Simulation summary

At the vdW-DF-cx level, stibnite (S3Sb2) (remark: without LO-TO splitting) shows a highest zone-center phonon frequency of 322 cm-1.
According to HSE06, CoNb2O6 in Pbcn has a calculated least direct gap of 3.82 eV.
According to PBEsol, Ba3ClO10P3 in Pca21 has a calculated band gap of 5.37 eV.
At the vdW-DF2 level, spinel CuRh2S4 in Fd-3m shows a net magnetic moment of 0.00 μB/atom.